{"compound": "GaGeBr", "space_group": "Cmcm", "method": "r2SCAN+rVV10 shifted to the HSE06 gap", "refractive index in the long-wavelength limit": 2.91, "high-frequency relative permittivity": 8.47, "RI at 589 nm": 3.23, "Δn (long-wavelength limit)": 0.786, "birefringence at a wavelength of 589 nm": 1.083, "direct absorption onset at α = 1 μm⁻¹ [eV]": 0.96}
{"compound": "AmKSiS₄", "space_group": "P2₁", "method": "r2SCAN+rVV10 shifted to the HSE06 gap", "refractive index in the long-wavelength limit": 2.17, "high-frequency relative permittivity": 4.69, "RI at 589 nm": 2.43, "Δn (long-wavelength limit)": 0.158, "birefringence at a wavelength of 589 nm": 0.391, "direct absorption onset at α = 1 μm⁻¹ [eV]": 2.14}
{"compound": "AgBi2O4", "space_group": "P4/ncc", "method": "r2SCAN shifted to the HSE06 gap", "refractive index in the long-wavelength limit": 2.48, "high-frequency relative permittivity": 6.14, "RI at 589 nm": 2.31, "Δn (long-wavelength limit)": 0.257, "birefringence at a wavelength of 589 nm": 0.326, "direct absorption onset at α = 1 μm⁻¹ [eV]": 1.96}
{"compound": "Sn₂USrS₆", "space_group": "R3", "method": "r2SCAN shifted to the HSE06 gap+SOC", "refractive index in the long-wavelength limit": 3.14, "high-frequency relative permittivity": 9.87, "RI at 589 nm": 2.79, "Δn (long-wavelength limit)": 0.372, "birefringence at a wavelength of 589 nm": 0.189, "direct absorption onset at α = 1 μm⁻¹ [eV]": 1.30}
{"compound": "YCeAsO₂", "space_group": "I4mm", "method": "r2SCAN shifted to the HSE06 gap", "refractive index in the long-wavelength limit": 4.36, "high-frequency relative permittivity": 19.0, "RI at 589 nm": 1.55, "Δn (long-wavelength limit)": 1.323, "birefringence at a wavelength of 589 nm": 0.389, "direct absorption onset at α = 1 μm⁻¹ [eV]": 0.59}
{"compound": "KNdS₂O₈", "space_group": "P-1", "method": "r2SCAN shifted to the HSE06 gap", "refractive index in the long-wavelength limit": 1.66, "high-frequency relative permittivity": 2.77, "RI at 589 nm": 1.68, "Δn (long-wavelength limit)": 0.034, "birefringence at a wavelength of 589 nm": 0.036, "Abbe value": 72}
{"compound": "RbSnS₂O₈", "space_group": "P-3", "method": "r2SCAN shifted to the HSE06 gap", "refractive index in the long-wavelength limit": 1.70, "high-frequency relative permittivity": 2.88, "RI at 589 nm": 1.73, "Δn (long-wavelength limit)": 0.036, "birefringence at a wavelength of 589 nm": 0.042, "direct absorption onset at α = 1 μm⁻¹ [eV]": 4.28}
{"compound": "TiInCs₂I₆", "space_group": "C2/m", "method": "r2SCAN+U+rVV10 shifted to the HSE06 gap", "refractive index in the long-wavelength limit": 2.24, "high-frequency relative permittivity": 5.01, "RI at 589 nm": 2.18, "Δn (long-wavelength limit)": 0.085, "birefringence at a wavelength of 589 nm": 0.407, "direct absorption onset at α = 1 μm⁻¹ [eV]": 1.77}
{"compound": "K₂Rb₃CsSb₂", "space_group": "P3m1", "method": "r2SCAN+rVV10 shifted to the HSE06 gap", "refractive index in the long-wavelength limit": 2.53, "high-frequency relative permittivity": 6.40, "RI at 589 nm": 3.09, "Δn (long-wavelength limit)": 0.117, "birefringence at a wavelength of 589 nm": 0.094, "direct absorption onset at α = 1 μm⁻¹ [eV]": 1.07}
{"compound": "Mg₂(PO₄)(OH)·3H₂O", "space_group": "P2₁/c", "method": "r2SCAN shifted to the HSE06 gap", "refractive index in the long-wavelength limit": 1.53, "high-frequency relative permittivity": 2.35, "RI at 589 nm": 1.54, "Δn (long-wavelength limit)": 0.027, "birefringence at a wavelength of 589 nm": 0.026, "Abbe value": 86, "experiment": "refractive index = 1.542 (kovdorskite, at 589 nm, single value given for monoclinic crystal)"}
{"compound": "Sr₂LiIO₆", "space_group": "Fm-3m", "method": "r2SCAN shifted to the HSE06 gap", "refractive index in the long-wavelength limit": 1.83, "high-frequency relative permittivity": 3.36, "RI at 589 nm": 1.86, "Abbe value": 52, "direct absorption onset at α = 1 μm⁻¹ [eV]": 5.51, "theoretical onset energy in excess of the band gap Eg [eV]": 1.01}
{"compound": "MoLaO₄", "space_group": "P4/nbm", "method": "r2SCAN+U shifted to the HSE06 gap", "refractive index in the long-wavelength limit": 2.21, "high-frequency relative permittivity": 4.90, "RI at 589 nm": 2.29, "Δn (long-wavelength limit)": 0.087, "birefringence at a wavelength of 589 nm": 0.081, "direct absorption onset at α = 1 μm⁻¹ [eV]": 3.14}
{"compound": "FeWP₂O₈", "space_group": "P2₁/m", "method": "r2SCAN+U shifted to the HSE06 gap", "refractive index in the long-wavelength limit": 1.83, "high-frequency relative permittivity": 3.35, "RI at 589 nm": 1.86, "Δn (long-wavelength limit)": 0.035, "birefringence at a wavelength of 589 nm": 0.048, "direct absorption onset at α = 1 μm⁻¹ [eV]": 3.53}
{"compound": "C₈H₅F", "space_group": "P2₁", "method": "r2SCAN+rVV10 shifted to the HSE06 gap", "refractive index in the long-wavelength limit": 1.81, "high-frequency relative permittivity": 3.29, "RI at 589 nm": 1.87, "Δn (long-wavelength limit)": 0.403, "birefringence at a wavelength of 589 nm": 0.460, "Abbe value": 18}
{"compound": "CaBiO₅N", "space_group": "Imm2", "method": "r2SCAN+rVV10 shifted to the HSE06 gap", "refractive index in the long-wavelength limit": 1.95, "high-frequency relative permittivity": 3.80, "RI at 589 nm": 2.01, "Δn (long-wavelength limit)": 0.202, "birefringence at a wavelength of 589 nm": 0.231, "Abbe value": 20}
{"compound": "KRb₂CsBr₄", "space_group": "P2/m", "method": "r2SCAN+rVV10 shifted to the HSE06 gap", "refractive index in the long-wavelength limit": 1.61, "high-frequency relative permittivity": 2.59, "RI at 589 nm": 1.63, "Δn (long-wavelength limit)": 0.001, "birefringence at a wavelength of 589 nm": 0.002, "Abbe value": 38}